Computed values

TASK run on LaInO₃ (lanthanum indate) (space group #11), (010) face, slab thickness = 8.2 Å finished: valence band maximum below the vacuum level = 5.19 eV
HSE06 run on MgHg₂Te₃(010) surface (space group #9), slab thickness = 13.7 Å finished: valence band maximum below the vacuum level = 5.55 eV
HSE06 run on KO (potassium peroxide) (space group #64), (110) face, slab thickness = 7.2 Å finished: valence band maximum below the vacuum level = 3.15 eV
BEEF-vdW run on CdS (cadmium sulfide) (space group #136), (100) face, slab thickness = 10.6 Å finished: valence band maximum below the vacuum level = 6.20 eV [experiment: CdS (P63mc): ionisation energy 7.21 eV]
r2SCAN run on CdHg₃S₂Te₂(11-20) surface (space group #160), slab thickness = 4.4 Å finished: valence band maximum below the vacuum level = 5.56 eV
r2SCAN+D4 run on CuInO3 (space group R3m), (11-20) surface, 6.8 Å film finished: valence band maximum below the vacuum level = 5.96 eV
PBEsol run on roterbärite (CuPdBiSe₃), (010) face, slab thickness = 7.9 Å finished: valence band maximum below the vacuum level = 5.18 eV
PBEsol run on InGa₅Te₃Se₃, point defect Se_Te⁰ (site 1 of 3) in a sheet, calculated in a cell of 36 atoms finished: valence band maximum below the vacuum level = 5.25 eV